Computed values

[vdW-DF] CoNiSi4 (space group P4/mmm), neutral vacancy on the silicon sublattice (V_Si), 24-atom supercell, referenced to the pure elements (remark: doubtful: it includes the strain energy of another functional's geometry): formation enthalpy = 1.14 eV
[DFT (PBE)] LaAlSi (space group I41md), neutral La vacancy, 30-atom cell, from the pure elements: formation enthalpy = 4.12 eV
[SevenNet-0+D3(BJ) (machine-learned potential)] ReSTe (space group I-4m2), neutral vacancy on the sulfur sublattice (V_S), 24-atom supercell, referenced to the pure elements: formation enthalpy = 2.35 eV
[DFT-LDA] HfSnO4 (space group P2_1/m), neutral vacancy on the hafnium sublattice (V_Hf), 24-atom supercell, referenced to the pure elements: formation enthalpy = 17.77 eV
[DFT (PBE)] NiAs-type NiSb, neutral vacancy on the nickel sublattice (V_Ni), Sb-rich environment, 48 atoms per supercell: formation enthalpy = 0.10 eV
[DFT (PBEsol)] Ti5Te4 (space group I4/m), neutral Ti vacancy (12-fold site), 27-atom cell, Te-rich: formation enthalpy = 0.70 eV
[DFT (PBEsol)] CdZnAl4O8 (space group Cm), neutral vacancy on the aluminum sublattice (V_Al) (site 2 of 4), 28-atom supercell, referenced to the pure elements: formation enthalpy = 10.75 eV
[SevenNet-l3i5 (machine-learned potential)] FeB-type HfSi (space group Pnma), neutral Si vacancy, 32-atom cell, Hf-rich: formation enthalpy = 0.26 eV